DFT results

Q: What does r2SCAN meta-GGA give for Sn solute at the Σ5(210)[001] STGB in bcc W (1 solute atom per 0.90 nm²) (remark: not checked against measurements)?
A: The free-surface segregation energy from a substitutional site in bulk W (negative if bound) (solute left where the cleavage finds it) is -3.02 eV.

Q: What does r²SCAN+rVV10 give for an F atom (bonded to Si; one of 2 alike) of intact adsorbed SiF2 on pristine NiSi(010) in the Pnma setting with b as the smallest lattice parameter (adsorption density 0.89 nm⁻²) (remark: the thin slab distorts; the surface is metastable, as it has a lower form; at best metastable, as a reacted form is lower)?
A: The bond length F-Si is 1.60 Å and the height above the adsorbate-free surface's top heavy atom is 2.7 Å.

Q: What does HSE06 on r²SCAN geometries give for an O atom (bonded to 3 In and 1 Ga; 3.86 Å from the defect) at interstitial H (charge +1; as a hydroxyl; nearest metals Zn at 2.4 Å, Ga at 2.5 Å, In at 2.7 Å, Zn at 2.8 Å and Zn at 2.9 Å) in amorphous In-Ga-Zn oxide (In:Ga:Zn = 1:2:1) (remark: such values missed their lab check; a learned potential made the glass)?
A: The quadrupole coupling C_Q of ¹⁷O is 2.78 MHz.

Task: estimate the TASK on r²SCAN geometries result for Cl-doped α-Ga₂O₃ (R-3c) with 2.08% of the O sites substituted (1.3×10²¹ cm⁻³) (periodic dopants in the neutral charge state, lattice vectors of the r2SCAN-relaxed undoped host, spin-orbit effects omitted) (remark: the same calculation in HSE06 missed its lab check).
Answer: optical effective mass along c (undoped host with as many electrons in rigid bands) 0.465 m_e and optical effective mass perpendicular to c (undoped host with as many electrons in rigid bands) 0.438 m_e

Q: What does HSE06 ΔSCF on r²SCAN+rVV10 geometries give for a C atom (bonded to 2 H, N and C; C-N 1.50 Å, C-C 1.52 Å) of intact adsorbed Hf(NEtMe)4 on bare (0001)-oriented β-Si₃N₄ surface (adsorption density 0.67 nm⁻²) (remark: its lab check passed, but had no case like this; the surface is metastable, as it has a lower form; partly dissociated, with a bond stretched by over 18%)?
A: The core-level C 1s binding energy (from the vacuum level of the adsorbate-free surface, calibrated to one measured line) is 290.66 eV.

Task: estimate the rev-vdW-DF2 result for the band of the rock of CH3 bonded to Mo (the higher in wavenumber of 2 such; one mode per cell) at the reacting site after the step O-MoCl4* + AlMe3 → O-MoMeCl3* + AlMe2Cl (earlier: MoCl5 binds at O-H and loses Cl as HCl) on SiO₂(101) (α-cristobalite, 4.9 single silanols/nm²) (1.6 nm² supercell) (remark: such values missed their lab check in r2SCAN+rVV10; the product may have lower forms).
Answer: harmonic wavenumber 743 cm-1

Task: estimate the r²SCAN molecular dynamics result for the recoil ejection of OH from the surface of initially clean a-HfO₂ carrying 0.8 HBr per square nanometre (OH with 2 O-Hf bonds to the surface given 8.44 eV of translational energy straight out along the normal, its O starting 1.17 Å under the highest atom, single run in a 1.19 nm² cell at 0 K) (remark: a learned potential made the glass).
Answer: greatest force pulling the OH back 3.58 eV/Å, rise of the OH at the greatest force 0.89 Å, angle of its flight from the normal (as the OH comes clear) 45 degrees, kinetic energy of its lateral motion (as the OH comes clear) 0.63 eV, kinetic energy of its rotation and vibration (as the OH comes clear) 0.20 eV and kinetic energy of the slab (as the OH comes clear) 0.37 eV

Task: estimate the PBE0-D3(BJ)//ωB97X-D3(BJ) result for the reactant complex of the gas-phase ligand exchange Ru(acac)2(CO)2 + Al(CH3)2Cl → Ru(acac)Cl(CO)2 + Al(acac)(CH3)2 (singlet; acac: acetylacetonate) (remark: not checked against measurements).
Answer: enthalpy at 298 K relative to the separated reactants -90.7 kJ/mol

Q: What does rev-vdW-DF2 give for the reaction AlH2(dmap)* → AlH2* + dmap* on Al/Cu-terminated η2-CuAl(001) (axes b < c < a) (dmap: 1-dimethylamino-2-propoxide) (remark: this method puts whole depositions too far uphill)?
A: The reaction energy (each species adsorbed separately) is 0.59 eV.

Q: What does r2SCAN meta-GGA give for Ti-for-Al substitution at the CSL interface of RuAl(110) and TiN(111) (N-terminated) (areal solute density 1/1.64 nm⁻², commensurate 13:21 surface cells, θ = 11.3°, ε(TiN) = 1.7%, -1.2%) (remark: this method missed its lab check; an idealized interface, with no sites tried inside the TiN; the host has moments that may be an artifact; may not be fully relaxed)?
A: The Rice-Wang change in the work of separation per solute atom (negative if embrittling) (solute on the RuAl fracture surface) is 0.75 eV and the change in the work of separation per area (solute on the RuAl fracture surface) is 0.07 J/m².

Task: estimate the r²SCAN with semicore states result for an O atom (bonded to 1 Ga and 3 Zn at 1.90 to 2.10 Å) in amorphous indium gallium zinc oxide with an atomic ratio of In:Ga:Zn = 1:1:4 (sample 6, generated by quenching, no defect introduced) (remark: such values missed their lab check; a learned potential made the glass).
Answer: quadrupole coupling C_Q of ¹⁷O -2.03 MHz

Q: What does HSE06 hybrid DFT give for C replacing O in bixbyite In₂O₃ (charge +3, spin 1/2, about C1 symmetry, nucleus: O with 4 In at 2.16 to 2.24 Å, 3.35 Å from the atom with the most spin) (remark: this charge is never the stable one)?
A: The net p spin on the atom (in its PAW sphere) is 0.039 electrons.

Q: What does HSE06 hybrid DFT give for Re replacing Ga in wurtzite GaN (space group P6₃mc) (charge +1, spin 1/2, about Cs symmetry, nucleus: Ga with 4 N at 1.94 to 1.97 Å, 3.34 Å from the atom with the most spin) (remark: the isotropic part lacks core polarization)?
A: The principal ⁶⁹Ga hyperfine value (smallest in size) is -7.04 MHz, the principal ⁶⁹Ga hyperfine value (middle in size) is -7.48 MHz and the principal ⁶⁹Ga hyperfine value (largest in size) is -8.54 MHz.

Task: estimate the r2SCAN meta-GGA result for the N interstitial in MgZn₇Se₈ (space group F4̄3m) (chemically ordered alloy).
Answer: Bader charge of the N atom (defect charge +1) -1.12 e, Bader charge of the N atom (defect charge 0) -1.12 e and Bader charge of the N atom (defect charge -1) -1.43 e

Task: estimate the r2SCAN meta-GGA result for an In atom (with a share of the trapped electrons; neighbours O at 2.07, 2.14, 2.15 and 2.15 Å; nearest metal In at 2.95 Å; 4.33 Å from the defect) at interstitial H (charge -1; as a hydroxyl; nearest metals In at 2.4 Å, In at 2.5 Å, In at 2.7 Å, In at 2.9 Å and Ga at 3.2 Å) in amorphous In-Ga-Zn oxide (In:Ga:Zn = 10:1:1) (remark: such values missed their lab check, which had only other elements; a learned potential made the glass; it may ionize in a larger cell; metals trap two of the electrons, and in HSE06 such forms are almost never as stable as charge +1; includes a lasting rearrangement of the glass).
Answer: quadrupole coupling C_Q of ¹¹⁵In 210 MHz and field-gradient asymmetry η 0.49

Task: estimate the DD-RSH-CAM result for Pd replacing Ge in zinc-blende GeSi (remark: unreliable, as a larger cell changes the relaxation energy greatly).
Answer: relaxation energy (hole capture at charge -1) 0.18 eV